First-principles data

At the GGA-PBEsol level, Ta2Rh2In (space group No. 139) shows a V/N of 16.6 Å³/atom.